Q: What does DFT-HSE06 give for Si3SbAs2 (space group C2/m)?
A: The calculated band gap is 1.47 eV.

Q: What does DFT-HSE06 give for Pm2Sn2O7 (space group Fd-3m) (remark: 4f levels left out)?
A: The calculated band gap is 4.55 eV.

Q: What does DFT-r2SCAN give for Cu2Au5 (space group C2/c)?
A: The calculated band gap is 0.00 eV.

Task: estimate the DFT-HSE06 result for cubic BaVO3.
Answer: calculated band gap 0.13 eV